{"compound": "amorphous phase of In-Ga-Zn-O with 2:1:3 cation stoichiometry", "system": "In atom (neighbours O at 2.12, 2.13, 2.17 and 2.26 Å; nearest metal In at 3.16 Å; 2.06 Å from the defect) with the most spin in its sphere at an O vacancy (charge +1; the missing O was bonded to 2 In and 1 Zn; nearest metals In at 2.1 Å, In at 2.3 Å, Zn at 2.3 Å, In at 3.0 Å and In at 3.2 Å)", "method": "DFT (r2SCAN)", "remark": "not checked against measurements; a learned potential made the glass; this method's Ga and In couplings were 30 to 70% too small in two measured radicals; the isotropic part lacks core polarization; this form is never the stable one in HSE06", "isotropic ¹¹⁵In hyperfine coupling [MHz]": 3321, "principal ¹¹⁵In hyperfine value (smallest in size) [MHz]": 3243, "principal ¹¹⁵In hyperfine value (middle in size) [MHz]": 3244, "principal ¹¹⁵In hyperfine value (largest in size) [MHz]": 3475}
{"compound": "hcp Ru", "space_group": "P63/mmc", "system": "Ta migration by the vacancy mechanism, path: the lowest for long-range travel, on Ru's site, paired with a vacancy of Ru", "method": "RPBE", "migration barrier [eV]": 2.22}
{"compound": "the gas-phase dissociative ionization e⁻ + MoO2Cl2(AsH3) → MoOCl2(AsH3) + O⁺ + 2 e⁻", "method": "B2GP-PLYP-D3(BJ)//ωB97X-D3(BJ)", "remark": "not checked against measurements; a ground state's spin is unsure", "thermochemical threshold energy at 0 K [eV]": 19.55}
{"compound": "Si(NH2)3-N(SiH3)2 + N(CH3)4⁺/OH⁻ reaction in water (Si–N cleavage, silicon nitride cluster model)", "system": "3 additional explicit water molecules, 1 M preassociated etchant, associative pathway", "method": "ωB97M-V/SMD//B3LYP-D4", "remark": "this method missed its lab check; ωB97M-V's Si-N barriers are far below those from measured etch rates", "Gibbs energy barrier at 25 °C (largest rise from the reactants or any minimum reached first) [kJ/mol]": 57.0, "log10 of the Eyring rate per bond in s⁻¹ (25 °C, 1 mol/L of preassociated etchant)": 2.8}